Calculated properties

Crystal  Symmetry  Case  Theory  Remark  Result
MgSc2Se  R-3m  -  PET-OMat-S (machine-learned potential)  -  bulk modulus 51 GPa
YAlSi  P-62m  -  PBEsol  -  density of states within about 0.2 eV of the Fermi level 0.322 states/eV per atom
(100) Hf2Co2Au surface  P4/mbm  6.9 Å thick  HSE03  -  work function 3.7 eV
Hf3PtSe8  C2/m  2D form, layer number N = 1  rVV10  -  formation energy -0.9 eV/atom
VAu3  P4/nmm  (110) surface, 6.6 Å film  r2SCAN  doubtful  surface energy 1.1 J/m2
Rb2MgClBr3  Immm  -  HSE12+SOC  doubtful  hole mass (harmonic mean over directions) 2.466 m_e
(11-20) AlBAs2 surface  R3m  7.3 Å thick  r2SCAN  -  surface energy 0.6 J/m2
(001) Li9BiSb2 surface  Immm  6.9 Å thick  HSE06  -  calculated band gap 0.9 eV